Calculated properties

Ag2Mn (C2/m), under biaxial strain of +0.5% in the (010) plane
functional: DFT (PBEsol)
volume per atom: 15.9 Å^3/atom

Zn6AgSc (Cmmm), ordered, space group P4/mmm
functional: r2SCAN meta-GGA
volume per atom: 15.6 Å^3/atom

PbCu7 (I4/mmm)
functional: DFT (PBEsol)
volume per atom: 13.0 Å^3/atom

KBiSeTe (R3m)
functional: DFT-LDA
volume per atom: 31.9 Å^3/atom